MgZn2O3 (space group Cm, #8), +1.5% (001) biaxial strain
functional: LDA
cell length a: 11.80 Å
cell length b: 3.266 Å
length of lattice vector c: 7.432 Å
ρ: 4.872 g/cm^3
⟨d_NN⟩: 1.952 Å
shortest bond length from Mg to its first coordination sphere: 1.950 Å